Computed values

When H at an interstitial site in GeAt₄O₁₂ (space group #2) is calculated with r2SCAN with HSE06 band edges, the ZPL (h⁺ capture at q = 0) is 2.19 eV, the lattice reorganization energy λ (h⁺ capture, initial q = 0) is 1.17 eV, the average phonon energy ⟨ħω⟩ for hole trapping at a defect of charge 0 is 48 meV, the lower-bound Huang-Rhys factor for capture of a hole by the defect with charge 0 is 24.4, the classical energy barrier for hole capture by multiphonon emission at charge 0 is 0.22 eV and the Eem (radiative h⁺ capture, initial charge 0) is 1.02 eV.
We ran r2SCAN with HSE06 band edges on H at an interstitial site in HfCu₂Te₃ (space group #12) and found that its zero-phonon line for electron capture in charge state 0 is 0.39 eV, its E_rel (e⁻ capture at q = 0) is 0.18 eV, its mean energy of the phonons coupled to electron capture by a center of charge 0 is 82 meV and its classical energy barrier to non-radiative electron capture by the defect in charge state 0 is 0.06 eV.